Computed values

## EuZn2GaSi [I4mm]
DFT (PBEsol) results
remark: without LO-TO splitting
highest Γ-point phonon frequency: 351 cm⁻¹

## Ga1 N1 Zr2 [R-3m]
r2SCAN meta-GGA results
E<sub>form</sub>: -1.2 eV atom⁻¹